Within r²SCAN+rVV10, CuMgAlTe₃ (space group No. 16) is found to have an E_form of -0.58 eV atom⁻¹.

Sc₂SiSe₅ (space group No. 44) was studied in r²SCAN+rVV10, where its cell volume per atom equals 24.0 A^3/atom.

Sb₂SiS₅ (space group No. 14) was studied in r²SCAN+rVV10, where its E_form equals -0.43 eV atom⁻¹.

The (100) surface of Rb2B4O7 (space group P-1) was studied in r2SCAN, where its surface energy γ equals 0.33 J m⁻².

Within r2SCAN, V₅Mn₂Zn₃ (space group No. 47) is found to have a net spin moment of 0.00 μB/atom.

Within r²SCAN+rVV10, Cu₂AsF (space group No. 4) is found to have a cell volume per atom of 13.7 A^3/atom.

MnNb₂O₃ (space group No. 123) was studied in SCAN, where its maximum atomic magnetic moment μ_max equals 3.16 Bohr magnetons, its saturation magnetisation μ_0M_s equals 0.00 T, its absolute value of the spin polarization at EF equals 0.00 % and its E(lowest non-FM order) − E(FM) equals -13 meV per magnetic atom.

In the lab, ScN (Fm-3m) shows a formation enthalpy of -284.5 kJ/mol, or -1.474 eV/atom (single crystal, 298 K). Within r2SCAN, cubic scandium nitride is found to have an E_form of -2.18 eV atom⁻¹.